DD-PBE0 on HSE06 geometries gives a N_{O}-In_{Hf} pair in monoclinic hafnia (charge +1, spin 1/2, on the O site with 3 Hf at a mean 2.08 Å, about C1 symmetry, nucleus: Hf with 6 O at 2.05 to 2.24 Å and 1 N at 2.25 Å, 2.25 Å from the atom with the most spin) (remark: the isotropic part lacks core polarization) a ¹⁷⁷Hf Fermi contact hyperfine interaction of -16.0 MHz and a dipolar ¹⁷⁷Hf hyperfine coupling constant T (A∥ = a_iso + 2T) of -0.82 MHz.